Calculated properties

LAK ΔSCF on r2SCAN geometries run on amorphous ternary oxide containing indium and zinc in a mole ratio of 5 to 1, O atom (neighbours Zn at 2.12 Å (which has 5 O), In at 2.13 Å (5 O), In at 2.14 Å (5 O), In at 2.21 Å (5 O); 2.67 Å from the defect) at interstitial H (charge -1; as H on metal; nearest metals In at 1.9 Å, In at 1.9 Å, In at 3.2 Å, In at 3.2 Å and In at 3.5 Å) (remark: not checked against measurements; a learned potential made the glass; usually not the lowest form at this charge; includes a lasting rearrangement of the glass; without the cell's charged background, about 0.2 eV higher per unit of positive charge) finished: O 1s XPS binding energy shift vs. the mean over O atoms in the defect-free film = -0.05 eV
r2SCAN ΔSCF run on amorphous In-Ga-Zn oxide (In:Ga:Zn = 2:1:3), O atom (of a hydroxyl; neighbours Zn at 1.99 Å (which has 4 O), Zn at 2.13 Å (4 O), Zn at 2.16 Å (5 O); H at 0.987 Å; 0.99 Å from the defect) at interstitial H (charge +1; as a hydroxyl; nearest metals Zn at 2.3 Å, Zn at 2.5 Å, Zn at 2.5 Å, Zn at 2.6 Å and Ga at 2.8 Å) (remark: a learned potential made the glass; without the cell's charged background, about 0.2 eV higher per unit of positive charge) finished: O 1s XPS binding energy shift vs. the mean over O atoms in the defect-free film = 1.44 eV
PBEsol ΔSCF on HSE06 geometries run on a-Al2O3/a-InGaZn4O7 stack, O atom (bonded to 3 Al at 1.77 to 1.79 Å; 1.7 Å from the defect's centre; 3.7 Å into the amorphous Al2O3 from the interface) at an O vacancy with added H (charge +3; 3.7 Å into the amorphous Al2O3 from the interface) in a stack (remark: atoms' shifts narrowly missed their lab check; one small model of the interface; includes a wider rearrangement of the stack; atoms move off their sites; the passivant doesn't stay bonded at the defect; a lower structure may be missing) finished: O 1s core-level shift with respect to the mean binding energy in the interior of a-Al2O3 without the defect = 1.53 eV, ΔE_init(O 1s) relative to the mean binding energy inside defect-free a-Al2O3 = 1.34 eV, core-hole relaxation contribution to the O 1s chemical shift vs. the defect-free a-Al2O3 interior average = 0.19 eV
HSE06 ΔSCF on r2SCAN geometries run on amorphous oxide with a metal composition of In:Ga:Zn = 2:1:1, O atom (neighbours Ga at 1.86 Å (which has 4 O), Ga at 1.90 Å (3 O), Zn at 1.99 Å (4 O); 3.15 Å from the defect) at an O vacancy with one H 2.6 Å away (charge -1; as H on metal; the missing O was bonded to 1 In, 1 Ga and 2 Zn; the metals nearest to the vacant site are Ga at 1.6 Å, In at 1.7 Å, Zn at 2.2 Å, Zn at 2.3 Å and Zn at 3.6 Å) (remark: not checked against measurements; a learned potential made the glass; metals trap two of the electrons, and in HSE06 such forms are almost never as stable as charge +1; without the cell's charged background, about 0.2 eV higher per unit of positive charge) finished: O 1s XPS binding energy shift vs. the mean over O atoms in the defect-free film = 0.25 eV
r2SCAN ΔSCF run on amorphous ternary oxide containing gallium and zinc in a mole ratio of 1 to 5, hydroxyl's O at an O vacancy holding two H (charge +2) (remark: a learned potential made the glass; without the cell's charged background, about 0.2 eV higher per unit of positive charge; some sites include a lasting rearrangement of the glass) finished: O 1s core-level shift (CLS) averaged over 7 sites and referenced to the mean O binding energy in the defect-free film = 1.66 eV, minimum ΔEB(O 1s) over 7 sites, referenced to the mean for O in the defect-free film = 1.11 eV, O 1s core-level binding energy shift relative to the O average in the defect-free film (maximum over 7 sites) = 2.13 eV
PBEsol ΔSCF on r2SCAN+rVV10 geometries run on clean (001)-oriented C54 TiSi2 surface, O atom (bonded to C; O-C 1.14 Å) of intact adsorbed Mo(CO)6, coverage 0.64 per nm² (remark: not checked against measurements; the thin slab distorts; the surface is metastable, as it has a lower form; at best metastable, as a reacted form is lower) finished: core-level shift (CLS) of O 1s, after addition of the surface's pre-adsorption work function, with respect to O bound to C in the free hexacarbonylmolybdenum(0) molecule = -3.05 eV
HSE06 ΔSCF run on a-Al2O3/a-In3GaZn2O8 stack, O atom (bonded to 1 H at 0.98 Å, 1 Ga at 1.97 Å, 1 Zn at 2.02 Å and 1 In at 2.42 Å; bonded to the added H; 1.6 Å into the amorphous In3GaZn2O8 from the interface) at an In vacancy with added H (charge +1; spin moment 1 μB; 1.6 Å into the amorphous In3GaZn2O8 from the interface) in a stack (remark: atoms' shifts narrowly missed their lab check; one small model of the interface; the mean of any spin-split line; the passivant doesn't stay bonded at the defect) finished: O 1s core-level shift with respect to the mean binding energy in the interior of a-In3GaZn2O8 without the defect = 1.83 eV
r2SCAN ΔSCF run on monoclinic HfO2 (P21/c), La on Hf's site next to interstitial Cu, charge -2, atom: O with 1 Cu at 2.00 Å, 2 Hf at 2.07 to 2.13 Å, 1 La at 2.43 Å and 1 O at 2.59 Å, 2.0 Å from the defect (remark: such values missed their lab check) finished: O 1s core-level shift relative to the same site in the perfect crystal = -0.96 eV, O 1s core-level shift with respect to the site-averaged pristine bulk value = -1.21 eV, initial-state component of the oxygen 1s XPS chemical shift, referenced to the same crystallographic site in the defect-free host = -0.46 eV, screening contribution to the O 1s binding-energy shift with respect to the corresponding site in the pristine crystal = -0.50 eV
r2SCAN ΔSCF run on monoclinic Ga2O3, Mg-Si pair (Mg_{Ga}–Si_{Ga}), charge 0, on the Ga site with 6 O at 1.94 to 2.07 Å and the Ga site with 4 O at 1.84 to 1.87 Å, atom: O with 1 Si at 1.63 Å, 1 Ga at 1.87 Å and 1 Mg at 2.09 Å, 1.6 Å from the defect (remark: such values missed their lab check) finished: O 1s core-level shift relative to the same site in the perfect crystal = 0.57 eV, O 1s core-level shift with respect to the site-averaged pristine bulk value = 0.69 eV, initial-state component of the oxygen 1s XPS chemical shift, referenced to the same crystallographic site in the defect-free host = 0.10 eV, screening contribution to the O 1s binding-energy shift with respect to the corresponding site in the pristine crystal = 0.47 eV
r2SCAN ΔSCF on HSE06 geometries run on HfO2 on GaN(0001), O atom (bonded to 3 Hf at 2.05 to 2.14 Å; 3.0 Å from the defect's centre; 1.5 Å into the amorphous HfO2 from the interface at the N face (000-1) of GaN) at an N dangling bond (backed by three Ga) (charge -1; 1.1 Å into the GaN from the interface at the N face (000-1) of GaN) in a stack (remark: atoms' shifts narrowly missed their lab check; one small model of the interface) finished: O 1s core-level shift with respect to the mean binding energy in the interior of a-HfO2 without the defect = -0.46 eV
r2SCAN ΔSCF run on amorphous In-Ga-Zn oxide (In:Ga:Zn = 1:2:1), O atom (of a hydroxyl; neighbours Ga at 1.89 Å (which has 5 O), Zn at 2.00 Å (4 O); H at 0.976 Å; 0.98 Å from the defect) at interstitial H (charge +1; as a hydroxyl; nearest metals Ga at 2.4 Å, Zn at 2.6 Å, Ga at 2.7 Å, Ga at 3.3 Å and In at 3.4 Å) (remark: a learned potential made the glass; without the cell's charged background, about 0.2 eV higher per unit of positive charge) finished: O 1s XPS binding energy shift vs. the mean over O atoms in the defect-free film = 1.98 eV
r2SCAN ΔSCF on HSE06 geometries run on HfO2/SiO2 on Si(001), O atom (bonded to 2 Si at 1.62 to 1.63 Å with an angle of 139°; 2.9 Å from the defect's centre; 0.7 Å into the amorphous SiO2 from the Si/SiO2 interface at the channel's upper face) at a Si dangling bond (backed by two Si and one O) with added SH (charge 0; at the Si/SiO2 interface at the channel's upper face) in a stack (remark: atoms' shifts narrowly missed their lab check; one small model of the interface) finished: O 1s core-level shift relative to the mean binding energy inside the defect-free amorphous SiO2 on the channel's upper face = -0.58 eV